Computed values

According to r2SCAN meta-GGA, a Ga atom (bonded to 4 O; 3.98 Å from the defect) at an O vacancy holding one H (charge -1; as H on metal; the missing O was bonded to 3 In and 1 Ga; nearest metals Ga at 1.9 Å, In at 2.6 Å, In at 2.7 Å, In at 3.1 Å and Ga at 3.2 Å) in a-InGaZnO<sub>4</sub> (low density, 5.53 g/cc) (remark: such values missed their lab check; a learned potential made the glass; metals trap two of the electrons, and in HSE06 such forms are almost never as stable as charge +1; includes a lasting rearrangement of the glass; the sign means little, as η is near 1) has a ⁷¹Ga quadrupolar coupling constant C_Q of -21.1 MHz and a quadrupolar asymmetry parameter η<sub>Q</sub> of 0.99.